Calculated properties

At the HSE06 level, Ac1 S3 Si1 (space group P21/c) shows a calculated Eg^dir of 3.80 eV, a calculated fundamental gap including spin–orbit effects of 3.64 eV and a calculated spin-orbit-corrected direct band-gap energy of 3.79 eV.